Within r2SCAN+rVV10, a surface N atom (bonded to 3 Al, and to Si of the adsorbate; 0.1 Å above the adsorbate-free surface's top heavy atom) beside intact adsorbed SiHCl3 on clean AlN(10-10) surface (coverage = 1.08/nm2) (remark: partly dissociated, with a bond stretched by over 18%; at best metastable, as a reacted form is lower) is found to have a distance from N to its nearest bonded Al neighbour of 1.94 Å, a largest bonded N–Al distance of 1.95 Å and a length of the N-Si bond to the adsorbed species of 1.72 Å.